Calculated properties

Compound	Symmetry	Theory	Average electron effective mass [mₑ]
MoF5	C2/c	r2SCAN+U+rVV10	6.40